Calculated properties

transition-state theory on r2SCAN+rVV10 with PBEsol's prefactor gives a single Al adatom on Al(111) with Mn in a quarter of its top layer (remark: not checked against measurements; the adatom is metastable, as it's lower once it enters or rearranges the surface; the adatom is partly embedded, or the surface buckles under it; the added element's arrangement is assumed) a surface-diffusion hop rate per path, lowest-barrier direction, 25 °C of 3.2e+11 s⁻¹. transition-state theory on PBEsol with r2SCAN+rVV10's prefactor gives a single Mn adatom on Mo(110) under 1.5% of biaxial tension (remark: not checked against measurements) a surface-diffusion hop rate per path, lowest-barrier direction, 25 °C of 1.3e+07 s⁻¹, a surface-diffusion hop rate per path, lowest-barrier direction, 100 °C of 1.4e+08 s⁻¹, a surface-diffusion hop rate per path, lowest-barrier direction, 250 °C of 2.2e+09 s⁻¹ and a surface-diffusion hop rate per path, lowest-barrier direction, 400 °C of 1e+10 s⁻¹. transition-state theory on r2SCAN+rVV10 with rev-vdW-DF2's prefactor gives a single V adatom on the bare Ti termination of TiN(111) (remark: this method missed its lab check on barriers; the program warned about an electronic state; the slab's magnetism may be an artefact) a surface-diffusion hop rate per path, lowest-barrier direction, 25 °C of 1.5e+10 s⁻¹ and a surface-diffusion hop rate per path, lowest-barrier direction, 100 °C of 4e+10 s⁻¹. transition-state theory on PBEsol with r2SCAN+rVV10's prefactor gives a single Pb adatom on Si(100)-(2×1), with one Cl on each dimer atom (remark: the same calculation in r2SCAN+rVV10 missed its lab check on barriers; the adatom is metastable, as it's lower once it enters or rearranges the surface) a surface-diffusion hop rate per path, lowest-barrier direction, 25 °C of 9.7e-06 s⁻¹, a surface-diffusion hop rate per path, lowest-barrier direction, 100 °C of 0.025 s⁻¹, a surface-diffusion hop rate per path, lowest-barrier direction, 250 °C of 200 s⁻¹ and a surface-diffusion hop rate per path, lowest-barrier direction, 400 °C of 29000 s⁻¹. transition-state theory on RPBE with r2SCAN+rVV10's prefactor gives Mg_1 on Re(0001) (remark: the same calculation in r2SCAN+rVV10 missed its lab check on barriers) a surface-diffusion hop rate per path, lowest-barrier direction, 25 °C of 6.9e+10 s⁻¹. transition-state theory on RPBE with r2SCAN+rVV10's prefactor gives Nb_1 on Rh(100) (remark: the same calculation in r2SCAN+rVV10 missed its lab check on barriers; the adatom is metastable, as it's lower once it enters or rearranges the surface) a surface-diffusion hop rate per path, lowest-barrier direction, 25 °C of 1.3e-05 s⁻¹, a surface-diffusion hop rate per path, lowest-barrier direction, 100 °C of 0.037 s⁻¹, a surface-diffusion hop rate per path, lowest-barrier direction, 250 °C of 330 s⁻¹ and a surface-diffusion hop rate per path, lowest-barrier direction, 400 °C of 52000 s⁻¹. transition-state theory on PBEsol gives Ta_1 on Pd(111) (remark: the same calculation in r2SCAN+rVV10 missed its lab check on barriers; the prefactor is assumed, and may be tenfold off) a surface-diffusion hop rate per path, lowest-barrier direction, 25 °C of 3e+11 s⁻¹. transition-state theory on RPBE with r2SCAN+rVV10's prefactor gives Bi_1 on Pt(111) (remark: the same calculation in r2SCAN+rVV10 missed its lab check on barriers) a surface-diffusion hop rate per path, lowest-barrier direction, 25 °C of 5.8e+08 s⁻¹, a surface-diffusion hop rate per path, lowest-barrier direction, 100 °C of 2.9e+09 s⁻¹, a surface-diffusion hop rate per path, lowest-barrier direction, 250 °C of 1.8e+10 s⁻¹ and a surface-diffusion hop rate per path, lowest-barrier direction, 400 °C of 5e+10 s⁻¹.